1. VNbBr₆ [R3̄, rhombohedral]: r²SCAN+U maximum atomic magnetic moment μ_max 2.57 Bohr magnetons, saturation magnetization 0.00 T
2. WVMn₂O₆ [P1, triclinic]: r²SCAN+U maximum atomic magnetic moment μ_max 4.13 Bohr magnetons, saturation magnetization 0.74 T, energy gain of the FM state over the most stable alternative spin configuration -32 meV per magnetic atom
3. CrCsBrCl₂ [P4/mbm, tetragonal]: r²SCAN+U+rVV10 maximum atomic magnetic moment μ_max 3.48 Bohr magnetons, saturation magnetization 0.34 T, energy gain of the FM state over the most stable alternative spin configuration 14 meV per magnetic atom
4. Cr₄InAgSe₈ [F4̄3m, cubic]: r2SCAN meta-GGA maximum atomic magnetic moment μ_max 2.94 Bohr magnetons, saturation magnetization 0.45 T
5. HfFeN₂ [R3̄m, rhombohedral]: r2SCAN meta-GGA maximum atomic magnetic moment μ_max 3.52 Bohr magnetons, saturation magnetization 0.00 T, Fermi-level spin polarization magnitude 0.0 %, energy gain of the FM state over the most stable alternative spin configuration -35 meV per magnetic atom
6. L10 GaFeNi₂ [I4/mmm, tetragonal]: r2SCAN meta-GGA maximum atomic magnetic moment μ_max 3.11 Bohr magnetons, saturation magnetization 1.04 T, Fermi-level spin polarization magnitude 71 %, energy gain of the FM state over the most stable alternative spin configuration 36 meV per magnetic atom; vs measured: GaFeNi2 (orthorhombic martensite): saturation moment per atom 0.792 μB (5 K)
7. NbCrMn₂O₆ [R3, rhombohedral]: r²SCAN+U maximum atomic magnetic moment μ_max 4.16 Bohr magnetons, saturation magnetization 0.00 T, energy gain of the FM state over the most stable alternative spin configuration -40 meV per magnetic atom
8. Fe2PtSn [I4/mmm]: r2SCAN meta-GGA maximum atomic magnetic moment μ_max 2.98 Bohr magnetons, saturation magnetization 0.00 T, Fermi-level spin polarization magnitude 0.0 %, energy gain of the FM state over the most stable alternative spin configuration -55 meV per magnetic atom
9. TaTeSe [P6₃mc, hexagonal]: rev-vdW-DF2 (remark: the magnetic order is undecided) maximum atomic magnetic moment μ_max 0.15 Bohr magnetons, saturation magnetization 0.05 T, Fermi-level spin polarization magnitude 12 %, energy gain of the FM state over the most stable alternative spin configuration 3 meV per magnetic atom
10. MoLuBa₂O₆ [Immm, orthorhombic]: r²SCAN+U maximum atomic magnetic moment μ_max 0.54 Bohr magnetons, saturation magnetization 0.00 T, energy gain of the FM state over the most stable alternative spin configuration -3 meV per magnetic atom
11. CrF₃ [R3̄c, rhombohedral]: r²SCAN+U maximum atomic magnetic moment μ_max 2.40 Bohr magnetons, saturation magnetization 0.00 T, energy gain of the FM state over the most stable alternative spin configuration -7 meV per magnetic atom; vs measured: ordered moment 3 μB (rhombohedral VF3 type, for Cr, neutron diffraction)
12. antiperovskite CuMn₃N [Pm3̄m, cubic]: DFT (PBE) maximum atomic magnetic moment μ_max 2.47 Bohr magnetons, saturation magnetization 0.00 T, Fermi-level spin polarization magnitude 0.0 %, energy gain of the FM state over the most stable alternative spin configuration -108 meV per magnetic atom; vs measured: CuMn3N (tetragonal, P4/mmm): ordered moment 2.85 μB (for Mn, Mn I and II sites, approximate)
13. K2OsI6 [P21/c]: DFT (PBE) maximum atomic magnetic moment μ_max 1.24 Bohr magnetons, saturation magnetization 0.06 T, Fermi-level spin polarization magnitude 100 %, energy gain of the FM state over the most stable alternative spin configuration 11 meV per magnetic atom
14. Li3CoO4 [P2/c]: r²SCAN+U+rVV10 maximum atomic magnetic moment μ_max 1.57 Bohr magnetons, saturation magnetization 0.00 T, energy gain of the FM state over the most stable alternative spin configuration -8 meV per magnetic atom
15. AlNiTa [Cmcm, orthorhombic]: r²SCAN+rVV10 (remark: the magnetic order is undecided) maximum atomic magnetic moment μ_max 0.28 Bohr magnetons, saturation magnetization 0.00 T, Fermi-level spin polarization magnitude 0.0 %, energy gain of the FM state over the most stable alternative spin configuration -3 meV per magnetic atom
16. MoF₅ [C2/m, monoclinic]: r²SCAN+U maximum atomic magnetic moment μ_max 0.49 Bohr magnetons, saturation magnetization 0.00 T, energy gain of the FM state over the most stable alternative spin configuration -16 meV per magnetic atom
17. VMnCsO₄ [P1, triclinic]: r²SCAN+U maximum atomic magnetic moment μ_max 3.98 Bohr magnetons, saturation magnetization 0.00 T, energy gain of the FM state over the most stable alternative spin configuration -6 meV per magnetic atom
18. LiLa2NiO6 [R-3]: DFT (PBEsol) maximum atomic magnetic moment μ_max 0.20 Bohr magnetons, saturation magnetization 0.11 T, Fermi-level spin polarization magnitude 80 %, energy gain of the FM state over the most stable alternative spin configuration 19 meV per magnetic atom
19. RuCrTiGe [F4̄3m, cubic]: DFT (PBE) maximum atomic magnetic moment μ_max 1.89 Bohr magnetons, saturation magnetization 0.41 T, Fermi-level spin polarization magnitude 96 %, energy gain of the FM state over the most stable alternative spin configuration 44 meV per magnetic atom
20. CoBiF₆ [P1̄, triclinic]: r²SCAN+U maximum atomic magnetic moment μ_max 3.11 Bohr magnetons, saturation magnetization 0.00 T
21. HfMn2Pt3Sb3 [Imm2]: r2SCAN meta-GGA maximum atomic magnetic moment μ_max 4.27 Bohr magnetons, saturation magnetization 0.56 T, Fermi-level spin polarization magnitude 93 %, energy gain of the FM state over the most stable alternative spin configuration 39 meV per magnetic atom
22. MgNi₂B₂O₆ [P2/m, monoclinic]: r²SCAN+U maximum atomic magnetic moment μ_max 1.72 Bohr magnetons, saturation magnetization 0.00 T, energy gain of the FM state over the most stable alternative spin configuration -5 meV per magnetic atom
23. MgVO3 [C2/m]: r2SCAN meta-GGA maximum atomic magnetic moment μ_max 0.64 Bohr magnetons, saturation magnetization 0.00 T, energy gain of the FM state over the most stable alternative spin configuration -82 meV per magnetic atom
24. MoCoCl₅ [P1̄, triclinic]: r²SCAN+rVV10 maximum atomic magnetic moment μ_max 2.52 Bohr magnetons, saturation magnetization 0.43 T